DFT results

At the r²SCAN+SOC level, the (110) surface of AuInSb (F-43m) (9.4 Å film) (remark: doubtful) shows a DOS within ~0.2 eV of EF of 0.470 states/eV per atom.